PBEsol, at the excited state's structure run on Ca2P2F13Cl (P-1, #2) finished: energy gap from the Ce³⁺ 5d level up to the bottom of the conduction band = 1.72 eV
PBEsol, at the excited state's structure run on MgYSi4N7 (P6_3, #173) finished: energy gap from the Ce³⁺ 5d level up to the bottom of the conduction band = 0.96 eV
PBEsol, at the excited state's structure run on CaP2SO9 (P2_1, #4) finished: energy gap from the Ce³⁺ 5d level up to the bottom of the conduction band = 0.71 eV
PBEsol, at the excited state's structure run on CaP3O8F (P2_1, #4) finished: energy gap from the Ce³⁺ 5d level up to the bottom of the conduction band = 0.65 eV